First-principles data

r²SCAN predicts that tetragonal LiPaPN [P4/nmm] has an average Bader volume of Li of 3.4 Å³, an average Bader volume of Pa of 17.7 Å³, an average Bader volume of P of 30.9 Å³ and an average Bader volume of N of 11.0 Å³.
r²SCAN gives ThRh4B4 [P42/nmc] an average Bader volume of Th of 18.4 Å³, an average Bader volume of Rh of 14.6 Å³ and an average Bader volume of B of 7.9 Å³.
r²SCAN predicts that Ca3Ag7Zn4 [C2/m] has an average Bader volume of Ca of 14.4 Å³, an average Bader volume of Ag of 23.3 Å³ and an average Bader volume of Zn of 18.4 Å³.
r²SCAN predicts that monoclinic Ba-Pt-Ga compound Ba3Pt2Ga4 [C2/m] has an average Bader volume of Ba of 28.2 Å³, an average Bader volume of Pt of 30.3 Å³ and an average Bader volume of Ga of 23.3 Å³.
r²SCAN gives monoclinic Ni-Au-Sn compound Ni4Au2Sn7 [C2/m] an average Bader volume of Ni of 14.1 Å³, an average Bader volume of Au of 23.9 Å³ and an average Bader volume of Sn of 21.0 Å³.
r²SCAN gives orthorhombic scandium manganese germanide Sc4MnGe8 [Pmm2] an average Bader volume of Sc of 11.6 Å³, an average Bader volume of Mn of 14.9 Å³ and an average Bader volume of Ge of 21.9 Å³.
r²SCAN gives monoclinic Zr-Mo compound ZrMo5 [C2/m] an average Bader volume of Zr of 13.6 Å³ and an average Bader volume of Mo of 17.1 Å³.
r²SCAN gives orthorhombic Ca-Mg-Sn compound Ca3MgSn2 [Ibam] an average Bader volume of Ca of 17.0 Å³, an average Bader volume of Mg of 9.4 Å³ and an average Bader volume of Sn of 61.3 Å³.
r²SCAN predicts that PdPtAuIn [Pmmm] has an average Bader volume of Pd of 15.9 Å³, an average Bader volume of Pt of 18.7 Å³, an average Bader volume of Au of 18.0 Å³ and an average Bader volume of In of 14.0 Å³.
r²SCAN predicts that rhombohedral strontium europium vanadium oxide SrEu2V2O8 [R-3m] has an average Bader volume of Sr of 16.9 Å³, an average Bader volume of Eu of 16.9 Å³, an average Bader volume of V of 7.3 Å³ and an average Bader volume of O of 14.1 Å³.
r2SCAN+rVV10 predicts that Ba2MgSb2 [Cmc21] has an average Bader volume of Ba of 31.4 Å³, an average Bader volume of Mg of 8.8 Å³ and an average Bader volume of Sb of 59.5 Å³.
r²SCAN gives Lu8Te [P-62m] an average Bader volume of Lu of 27.4 Å³ and an average Bader volume of Te of 36.4 Å³.
r²SCAN gives tetragonal Pt-Cu-Ga compound Pt9CuGa2 [P4/mmm] an average Bader volume of Pt of 16.3 Å³, an average Bader volume of Cu of 10.0 Å³ and an average Bader volume of Ga of 10.1 Å³.
r2SCAN+rVV10 predicts that tetragonal Tl2GeI2Cl2 [I4/mmm] has an average Bader volume of Tl of 32.0 Å³, an average Bader volume of Ge of 16.0 Å³, an average Bader volume of I of 48.5 Å³ and an average Bader volume of Cl of 26.9 Å³.
r2SCAN+U+rVV10 gives triclinic C12H22Cl2CoN2O12 [P-1] an average Bader volume of N of 14.2 Å³, an average Bader volume of H of 3.0 Å³, an average Bader volume of Co of 9.3 Å³, an average Bader volume of C of 8.9 Å³, an average Bader volume of O of 17.8 Å³ and an average Bader volume of Cl of 29.5 Å³.
r²SCAN predicts that orthorhombic Sc-Mg-In compound Sc2MgIn3 [Cmmm] has an average Bader volume of Sc of 13.8 Å³, an average Bader volume of Mg of 8.1 Å³ and an average Bader volume of In of 32.5 Å³.